At the PBE+rVV10L level, Ni₃Al₄ (C2/m) shows an average DOS within approximately ±0.2 eV of the Fermi level of 0.497 states/eV per atom.
At the GGA-PBE level, TiTaNbSi₃ (I4mm) shows an average DOS within approximately ±0.2 eV of the Fermi level of 0.643 states/eV per atom.
At the GGA-PBEsol level, PdRh3 (Pm-3m) shows an average DOS within approximately ±0.2 eV of the Fermi level of 1.822 states/eV per atom, a GH of 129.7 GPa, a VRH-averaged elastic modulus E of 335.5 GPa, an elastic stiffness c11 of 394.3 GPa, an elastic stiffness c12 of 208.7 GPa and an elastic stiffness c44 of 162.3 GPa.
According to GGA-PBE, iron(II) sulfide (FeS) (P6₃/mmc) has an average DOS within approximately ±0.2 eV of the Fermi level of 1.051 states/eV per atom and an avg. Fermi velocity vF of 2.530 10⁵ m/s.
At the GGA-PBE level, triniobium tin (Nb₃Sn) (Pm-3n) (on the lattice of Nb3Ge) shows an average DOS within approximately ±0.2 eV of the Fermi level of 1.372 states/eV per atom.
According to GGA-PBEsol, PbTi₂ZrS₆ (P4/mmm) (remark: doubtful) has an average DOS within approximately ±0.2 eV of the Fermi level of 0.640 states/eV per atom.
At the optB88-vdW level, PdNiAs (P-62m) (+2.4% uniaxial strain along [11-20]) shows an average DOS within approximately ±0.2 eV of the Fermi level of 0.682 states/eV per atom, an energy difference ΔE with respect to the unstrained lattice of 1.992 meV atom⁻¹ and a uniaxial stress (+ tensile, − compressive) of 1.858 GPa.
According to LAK, ordered NiGe₀.₂₅Si₀.₇₅ (Pm) has an average DOS within approximately ±0.2 eV of the Fermi level of 0.240 states/eV per atom.
According to revPBE, TiMo (Pm-3m) has an average DOS within approximately ±0.2 eV of the Fermi level of 1.765 states/eV per atom and an avg. Fermi velocity vF of 4.104 10⁵ m/s.
According to DFT-LDA, ordered Mg₀.₅Zn₀.₅Li₃ (P4/mmm) (on the lattice of MgAg6Zn) has an average DOS within approximately ±0.2 eV of the Fermi level of 0.407 states/eV per atom.
According to MS2, Hf₂ZrNiSi₄ (Pm) (+2% uniaxial strain along [010], other dimensions held) has an average DOS within approximately ±0.2 eV of the Fermi level of 0.478 states/eV per atom.
According to WC, LaAu (Cmcm) (at 0.5 GPa) has an average DOS within approximately ±0.2 eV of the Fermi level of 0.715 states/eV per atom and an avg. Fermi velocity vF of 4.466 10⁵ m/s.
According to optB88-vdW, ordered Hf₀.₅Zr₀.₅NbN₂ (Pmm2) (-1% biaxial strain in the (001) plane) has an average DOS within approximately ±0.2 eV of the Fermi level of 0.433 states/eV per atom.
At the GGA-PBE level, simple cubic selenium (Pm-3m) (at 4 GPa) shows an average DOS within approximately ±0.2 eV of the Fermi level of 0.451 states/eV per atom and an avg. Fermi velocity vF of 16.84 10⁵ m/s.
At the BLYP level, Hf4WC5 (R-3m) shows an average DOS within approximately ±0.2 eV of the Fermi level of 0.203 states/eV per atom.
According to GGA-PBEsol, Co₂VSi (Fm-3m) (on the lattice of Co2FeSi) has an average DOS within approximately ±0.2 eV of the Fermi level of 1.022 states/eV per atom, an avg. Fermi velocity vF of 1.914 10⁵ m/s, a spin polarisation of the electronic states near the Fermi level of 21.59 % and a largest on-site spin moment of 0.968 Bohr magnetons.
At the DFT-LDA level, orthorhombic nickel germanide (Pnma) (-3% biaxial strain in the (010) plane, other dimensions held) shows an average DOS within approximately ±0.2 eV of the Fermi level of 0.283 states/eV per atom.
According to GGA-PBEsol, KHg₂ (Imma) (+1.2% uniaxial strain along [100]) has an average DOS within approximately ±0.2 eV of the Fermi level of 0.528 states/eV per atom.
At the r2SCAN meta-GGA level, TiSi2 (Fm-3m) shows an average DOS within approximately ±0.2 eV of the Fermi level of 0.675 states/eV per atom, an avg. Fermi velocity vF of 5.505 10⁵ m/s, a spin polarisation of the electronic states near the Fermi level of 31.06 % and a largest on-site spin moment of 0.594 Bohr magnetons.
At the AM05 level, TiC (Fm-3m) (on the lattice of HfC) shows an average DOS within approximately ±0.2 eV of the Fermi level of 0.177 states/eV per atom, an avg. Fermi velocity vF of 5.331 10⁵ m/s, a GH of 100.9 GPa, a VRH-averaged elastic modulus E of 226.9 GPa, an elastic stiffness c11 of 188.0 GPa and an elastic stiffness c12 of 57.01 GPa. Experimentally, unstrained TiC (cubic, Fm-3m) has a Young's modulus of 448 GPa. Experimentally, unstrained TiC (face centered cubic, Fm-3m) has a shear modulus of 186 GPa.
At the LDA (VWN) level, CeAu₄Si₂ (Cmmm) (+3% biaxial strain in the (100) plane) (remark: doubtful) shows an average DOS within approximately ±0.2 eV of the Fermi level of 1.254 states/eV per atom and a spin polarisation of the electronic states near the Fermi level of 67.67 %.
At the r2SCAN meta-GGA level, ordered Sn₃P₀.₅As₁.₅ (R-3m) (at 1 GPa) (remark: doubtful) shows an average DOS within approximately ±0.2 eV of the Fermi level of 0.266 states/eV per atom.
At the GGA-PBE level, TaNb₂N₃ (Immm) shows an average DOS within approximately ±0.2 eV of the Fermi level of 0.460 states/eV per atom.
At the vdW-DF-cx level, hexagonal molybdenum phosphide (+2% biaxial strain in the (10-10) plane) shows an average DOS within approximately ±0.2 eV of the Fermi level of 0.393 states/eV per atom, an avg. Fermi velocity vF of 6.164 10⁵ m/s, an energy difference ΔE with respect to the unstrained lattice of 16.01 meV atom⁻¹ and an average in-plane normal stress (+ tensile, − compressive) of 8.899 GPa.
According to PBE+D3(BJ), LiCu₄PBi₂ (P4/mmm) has an average DOS within approximately ±0.2 eV of the Fermi level of 0.306 states/eV per atom.
At the WC level, W₂CSi (R-3m) (at 1.5 GPa) shows an average DOS within approximately ±0.2 eV of the Fermi level of 0.546 states/eV per atom and an avg. Fermi velocity vF of 5.056 10⁵ m/s.
According to GGA-PBEsol, Cd₃BN₃ (P4/mmm) has an average DOS within approximately ±0.2 eV of the Fermi level of 0.082 states/eV per atom.
At the GGA-PBE level, TiPdAlAs (Pmn2₁) shows an average DOS within approximately ±0.2 eV of the Fermi level of 0.629 states/eV per atom.
At the rVV10 level, L12 Cu₃Ag (+2% biaxial strain in the (001) plane) (remark: doubtful) shows an average DOS within approximately ±0.2 eV of the Fermi level of 0.275 states/eV per atom.
At the GGA-PBE level, CdInTeSe (P4/mmm) (+4.5% uniaxial strain along [110], other dimensions held) shows an average DOS within approximately ±0.2 eV of the Fermi level of 0.239 states/eV per atom and an avg. Fermi velocity vF of 10.71 10⁵ m/s.
According to DFT-LDA, an atomically thin sheet of ZrSeTe (+1% uniaxial strain in its plane, at right angles to a shortest lattice vector) has an average DOS within approximately ±0.2 eV of the Fermi level of 0.275 states/eV per atom, an energy difference ΔE with respect to the unstrained lattice of 0.325 meV atom⁻¹ and a 2D uniaxial stress σ (positive in tension) of 0.386 N/m.
At the GGA-PBE level, WP2 (Cmc21) (+1% uniaxial strain along [010]) shows an average DOS within approximately ±0.2 eV of the Fermi level of 0.188 states/eV per atom, an energy difference ΔE with respect to the unstrained lattice of 1.709 meV atom⁻¹ and a uniaxial stress (+ tensile, − compressive) of 3.641 GPa.